DFT results

a dielectric-dependent hybrid+SOC predicts that the NaNbO₃/LaAlO₃ heterojunction, (001) orientation, at the in-plane lattice constant of LaAlO₃ (remark: this method failed a lab check: barrier for electrons) has an electron barrier from the first layer into the second of 2.24 eV.
HSE06+SOC gives the ZnₓCd₁₋ₓSe (x = 0.4375)/Cd₀.₁₂₅Mg₀.₈₇₅S₀.₆₂₅Se₀.₃₇₅ heterojunction, (001) orientation, at the in-plane lattice constant of Zn₀.₆₂₅Cd₀.₃₇₅Se an electron barrier from the first layer into the second of 0.856 eV, a hole barrier from the first layer into the second of 0.992 eV, a calculated first layer's gap of 1.67 eV and a calculated second layer's gap of 3.52 eV.
HSE06+SOC gives the InₓGa₁₋ₓSb (x = 0.5)/AlAs₁₋ₓSbₓ (x = 0.75) heterojunction, (001) orientation, at the in-plane lattice constant of In₀.₂₅Al₀.₇₅Sb an electron barrier from the first layer into the second of 0.402 eV, a hole barrier from the first layer into the second of 0.454 eV, a calculated first layer's gap of 0.271 eV and a calculated second layer's gap of 1.13 eV.
HSE06+SOC gives In0.5625Al0.1875Ga0.25As/InAs0.125P0.875 on InP(001) an electron barrier from the first layer into the second of 0.0857 eV, a hole barrier from the first layer into the second of 0.267 eV, a calculated first layer's gap of 0.882 eV and a calculated second layer's gap of 1.23 eV.
a dielectric-dependent hybrid+SOC gives the YₓBi₁₋ₓScO₃ (x = 0.5)/BiGaO₃ heterojunction, (001) orientation, at the in-plane lattice constant of SrTiO₃ (remark: this method failed a lab check: barrier for electrons) an electron barrier from the first layer into the second of -0.976 eV.
HSE06+SOC gives the In₀.₈₁₂₅Al₀.₁₂₅Ga₀.₀₆₂₅As/In₀.₂₅Al₀.₇₅As₀.₆₈₇₅Sb₀.₃₁₂₅ heterojunction, (001) orientation, at the in-plane lattice constant of In₀.₈₇₅Al₀.₁₂₅As an electron barrier from the first layer into the second of 0.877 eV, a hole barrier from the first layer into the second of -0.0651 eV, a calculated first layer's gap of 0.559 eV and a calculated second layer's gap of 1.37 eV.
HSE06+SOC gives GaAs0.5625Sb0.4375/In0.125Al0.875As on AlAs0.75Sb0.25(001) an electron barrier from the first layer into the second of 0.167 eV, a hole barrier from the first layer into the second of 0.875 eV, a calculated first layer's gap of 0.796 eV and a calculated second layer's gap of 1.84 eV.
HSE06+SOC gives the Si₁₋ₓGeₓ (x = 0.96875)/ZnSe heterojunction, (110) orientation, at the in-plane lattice constant of In₀.₁₂₅Ga₀.₈₇₅As (remark: this method failed a lab check: barrier for electrons) an electron barrier from the first layer into the second of 0.112 eV.
HSE06+SOC gives the AlAs/Al₀.₁₈₇₅Ga₀.₈₁₂₅As₀.₅₆₂₅Sb₀.₄₃₇₅ heterojunction, (001) orientation, at the in-plane lattice constant of GaAs an electron barrier from the first layer into the second of 0.239 eV, a hole barrier from the first layer into the second of -1.12 eV, a calculated first layer's gap of 1.97 eV and a calculated second layer's gap of 1.09 eV.
HSE06+SOC predicts that the AlₓGa₁₋ₓAs (x = 0.0625)/In₀.₄₃₇₅Ga₀.₅₆₂₅As₀.₃₁₂₅P₀.₆₈₇₅ heterojunction, (001) orientation, at the in-plane lattice constant of GaAs has an electron barrier from the first layer into the second of -0.00308 eV, a hole barrier from the first layer into the second of 0.195 eV, a calculated first layer's gap of 1.37 eV and a calculated second layer's gap of 1.57 eV.
HSE06+SOC gives In0.25Ga0.75As0.3125Sb0.6875/In0.1875Al0.8125As on InP(001) an electron barrier from the first layer into the second of 0.301 eV, a hole barrier from the first layer into the second of 1.07 eV and a calculated second layer's gap of 1.75 eV.
HSE06+SOC predicts that the InₓGa₁₋ₓAs (x = 0.5)/GaAs₁₋ₓSbₓ (x = 0.625) heterojunction, (001) orientation, at the in-plane lattice constant of InP has an electron barrier from the first layer into the second of 0.497 eV, a hole barrier from the first layer into the second of -0.501 eV, a calculated first layer's gap of 0.652 eV and a calculated second layer's gap of 0.648 eV.
HSE06+SOC gives the InₓGa₁₋ₓAs (x = 0.9375)/In₀.₃₁₂₅Al₀.₆₈₇₅As₀.₃₁₂₅Sb₀.₆₈₇₅ heterojunction, (001) orientation, at the in-plane lattice constant of In₀.₆₂₅Al₀.₃₇₅As an electron barrier from the first layer into the second of 1.21 eV, a hole barrier from the first layer into the second of -0.298 eV, a calculated first layer's gap of 0.341 eV and a calculated second layer's gap of 1.25 eV.
HSE06+SOC gives Hg0.25Cd0.75Te/CdTe on Zn0.5625Cd0.4375Te(001) an electron barrier from the first layer into the second of 0.340 eV, a hole barrier from the first layer into the second of 0.122 eV, a calculated first layer's gap of 0.750 eV and a calculated second layer's gap of 1.21 eV.
HSE06+SOC predicts that GaN/Al0.5625Ga0.4375N on GaN(10−10) has an electron barrier from the first layer into the second of 0.554 eV, a calculated first layer's gap of 3.22 eV and a calculated second layer's gap of 4.12 eV.
HSE06+SOC predicts that Zn0.3125Cd0.6875Se/Zn0.25Mg0.75Se0.75Te0.25 on InP(001) has an electron barrier from the first layer into the second of 0.929 eV, a hole barrier from the first layer into the second of 0.123 eV, a calculated first layer's gap of 1.56 eV and a calculated second layer's gap of 2.61 eV.